compound; symmetry; case; theory; peak figure of merit with holes at 600 K for the lattice scaled from 300 K
Y3Au3Sb4; I-43d; temperature: 300; derived from AMSET without the carriers' screening of phonons (r2SCAN's bands fitted to HSE06's, with spin-orbit coupling), and from the phonons' Boltzmann equation (r2SCAN+rVV10); 2.15
AuAlSiTe4; I-4; temperature: 300; derived from AMSET without the carriers' screening of phonons (r2SCAN's bands fitted to HSE06's, with spin-orbit coupling), and from the phonons' Boltzmann equation (r2SCAN+rVV10); 0.7
Nb3Sb2Te5; I-43m; temperature: 300; derived from AMSET without the carriers' screening of phonons (r2SCAN's bands fitted to HSE06's, with spin-orbit coupling), and from the phonons' Boltzmann equation (r2SCAN+rVV10); 0.65
Se8S; P1; temperature: 300; derived from AMSET without the carriers' screening of phonons (r2SCAN's bands fitted to HSE06's, with spin-orbit coupling), and from the phonons' Boltzmann equation (r2SCAN+rVV10); 1.30
BaAgP; P6_3/mmc; temperature: 300; derived from AMSET without the carriers' screening of phonons (r2SCAN's bands fitted to HSE06's, with spin-orbit coupling), and from the phonons' Boltzmann equation (r2SCAN+rVV10); 0.29
CdTe2; Pbca; temperature: 600, bands: hse06, carriers: holes, doping: 19; derived from AMSET without the carriers' screening of phonons (r2SCAN's bands fitted to HSE06's, with spin-orbit coupling), and from the phonons' Boltzmann equation (r2SCAN+rVV10); 1.62
BaCuScS3; Cmcm; -; derived from AMSET without the carriers' screening of phonons (r2SCAN's bands fitted to HSE06's, with spin-orbit coupling), and from the phonons' Boltzmann equation (r2SCAN); 0.17
Ba2LaAg5Se6; C2/m; -; derived from AMSET without the carriers' screening of phonons (r2SCAN's bands fitted to HSE06's, with spin-orbit coupling), and from the phonons' Boltzmann equation (r2SCAN+rVV10); 0.27